DFT results

1. YCoIn2 (Cmcm): PBEsol bulk modulus 93 GPa
2. InGa5P3Sb3 (P3m1), -2% biaxial strain in the (11-20) plane: PET-MAD-S 1.6 (machine-learned potential) lowest q = 0 optical phonon frequency ν_opt (minus sign if imaginary) 26.14 1/cm
3. ScInN2 (Pmn21): r2SCAN volume per atom 15.1 A^3/atom
4. CdHgS2 (I-42d), +0.5% biaxial strain in the (100) plane: SevenNet-0+D3(BJ) (machine-learned potential) strain energy per atom 0.096 meV/atom, mean biaxial stress (tension positive) 0.120 GPa
5. Sc2AuO2 (I4/mmm): MACE-MPA-0 (machine-learned potential) (remark: doubtful: it relaxed to a cell whose proportions differ from the given one's by over 8%) single-crystal elastic constant C44 18.29 GPa, Voigt-Reuss-Hill Poisson ratio ν_VRH 0.302, polycrystalline P-wave velocity 4.213 km/s, vt (polycrystal) 2.244 km/s, Debye characteristic temperature from elastic data 299.2 K
6. PbS2 (Fd-3m), on the lattice of SnS2: HSE06 calculated lowest direct band-gap energy E_dir 0.976 eV
7. Li2AlBS4 (I-4): MACE-MPA-0+D3(BJ) (machine-learned potential) single-crystal elastic constant C44 44.92 GPa, Voigt-Reuss-Hill Poisson ratio ν_VRH 0.313, polycrystalline P-wave velocity 6.795 km/s, vt (polycrystal) 3.542 km/s, Debye characteristic temperature from elastic data 460.7 K
8. SrTa2O6 (P4/mmm): PBEsol cell length a 3.934 Å, c 7.958 Å, ρ 7.354 g cm⁻³, mean nearest-neighbour distance 2.047 Å
9. BaPtSi3 (I4mm): r2SCAN+SOC volume per atom 19.7 A^3/atom
10. SnPb5C4Ge2 (P1): r2SCAN electronic DOS in a window of about ±0.4 eV centered on the Fermi energy 0.163 states/eV per atom, highest phonon frequency at q = 0 for the cell used in the calculation 532.2 1/cm, alloy formation enthalpy from the Imm2 parent compounds Pb3C2Ge and Sn3C2Ge 3.039 meV/atom
11. Mg2In3GaO8 (R-3m): TASK orientationally averaged effective hole mass (harmonic average) 1.417 m0
12. Ti2Se (P63/mmc), on the lattice of Ti2S: r2SCAN electronic DOS in a window of about ±0.2 eV centered on the Fermi energy 0.555 states/eV per atom
13. Cd3HgSn4S4 (Cm), -1% uniaxial strain along [001]: PBEsol (remark: without LO-TO splitting) highest phonon wavenumber at q = 0 (without LO–TO splitting) 245 1/cm
14. LaIrAs (I41md), +2% biaxial strain in the (100) plane: PET-MAD-S 1.6 (machine-learned potential) lowest q = 0 optical phonon frequency ν_opt (minus sign if imaginary) 30.84 1/cm
15. Gd2Co2Si5Ge (Amm2): PBEsol electronic DOS in a window of about ±0.4 eV centered on the Fermi energy 0.373 states/eV per atom, spin polarization near the Fermi level -16.10 %, polycrystalline shear modulus in the Voigt-Reuss-Hill approximation 75.48 GPa, Hill Young's modulus EH 189.3 GPa, highest phonon frequency at q = 0 for the cell used in the calculation 435.4 1/cm, highest spin magnetic moment among all atomic sites 6.921 μ_B
16. Rb2TlInO4 (P2/m): r2SCAN formation energy -1.43 eV per atom